rearranged OH-bearing amorphous Al2O3 slab with 0.9 Cl atoms per nm² in place of OH, reaction OH(surface) + HCl(g) → Cl(surface) + H2O(g), 1.11 nm² cell | HSE06//r2SCAN+rVV10 (remark: not checked against measurements; one patch of a glass that a learned potential made) | average reaction energy from zero to this coverage -0.39 eV
Br/Si(100), coverage 1.7 Br nm⁻², adsorbed on the clean p(2×2) buckled-dimer reconstruction, reaction 1/2 Br2(g) → Br(surface), 1.18 nm² cell | RPBE//r2SCAN+rVV10 (remark: r2SCAN+rVV10 missed its lab check on metals) | average reaction energy from zero to this coverage -2.00 eV
Si0.5Ge0.5(100) with 3.3 O atoms per nm² adsorbed onto its 2×1 phase of doubly Cl-occupied dimers (one Cl on each atom), reaction H2O(g) → O(surface) + H2(g), 1.23 nm² cell | rev-vdW-DF2//r2SCAN+rVV10 (remark: r2SCAN+rVV10 missed its lab check on metals; a rebuilt layer, which a real surface needn't reach; one random arrangement of the alloy) | average reaction energy from zero to this coverage -1.20 eV
F-covered Al(100) at a coverage of 0.8 F atoms/nm², starting from the clean surface, reaction 1/2 F2(g) → F(surface), 1.27 nm² cell | RPBE//r2SCAN+rVV10 (remark: r2SCAN+rVV10 missed its lab check) | average reaction energy from zero to this coverage -3.85 eV
Cl-covered Mo(110) at a coverage of 4.8 Cl atoms/nm², starting from the clean surface, reaction HCl(g) → Cl(surface) + 1/2 H2(g), 0.84 nm² cell | r2SCAN+rVV10 (remark: this method missed its lab check) | average reaction energy from zero to this coverage -2.31 eV
OH-terminated α-quartz SiO2(0001) (9.7 geminal OH per nm²) after uptake of 5.6 HCl per nm², reaction HCl(g) → HCl(surface, split or whole), 1.44 nm² cell | (RPA+rSE)@PBEsol//r2SCAN+rVV10 (remark: not checked against measurements) | average reaction energy from zero to this coverage -0.22 eV
F-covered Ru(0001) at a coverage of 5.3 F atoms/nm², starting from the clean surface, reaction F(g) → F(surface), 0.76 nm² cell | RPBE//r2SCAN+rVV10 (remark: r2SCAN+rVV10 missed its lab check) | average reaction energy from zero to this coverage -3.69 eV
Br-covered Ir(111) at a coverage of 11.8 Br atoms/nm², starting from the clean surface, reaction Br(g) → Br(surface), 0.76 nm² cell | rev-vdW-DF2//r2SCAN+rVV10 (remark: r2SCAN+rVV10 missed its lab check; a rebuilt layer, which a real surface needn't reach) | average reaction energy from zero to this coverage -2.33 eV
NiAl (110) surface, bare before adsorption, with 8.7 × 10¹⁴ Cl atoms/cm² adsorbed, reaction 1/2 Cl2(g) → Cl(surface), 0.92 nm² cell | RPBE//r2SCAN+rVV10 (remark: r2SCAN+rVV10 missed its lab check) | average reaction energy from zero to this coverage -1.51 eV | mean reaction energy between 4.3 nm⁻² and this coverage -1.54 eV
N-covered Cu(111) at a coverage of 6.1 N atoms/nm², starting from the clean surface, reaction N(g) → N(surface), 0.66 nm² cell | rev-vdW-DF2//r2SCAN+rVV10 (remark: r2SCAN+rVV10 missed its lab check; a rebuilt layer, which a real surface needn't reach) | average reaction energy from zero to this coverage -3.96 eV
hydroxylated monoclinic HfO2(001), with 7.6 bridging OH per nm², after adsorbing 5.7 HCl per nm², reaction HCl(g) → HCl(surface, split or whole), 1.05 nm² cell | r2SCAN+rVV10 (remark: not checked against measurements; a rebuilt layer, which a real surface needn't reach) | average reaction energy from zero to this coverage -1.21 eV | mean reaction energy between 3.8 nm⁻² and this coverage -0.45 eV
GaN(0001) surface with 3/4 ML OH and 1/4 ML H2O atop Ga, after substitution of F for 5.7 OH per nm², reaction OH(surface) + HF(g) → F(surface) + H2O(g), 1.05 nm² cell | r2SCAN+rVV10 (remark: not checked against measurements; the polar slab has an unscreened field; the starting surface has a lower form) | average reaction energy from zero to this coverage -0.27 eV | mean reaction energy between 2.9 nm⁻² and this coverage -0.22 eV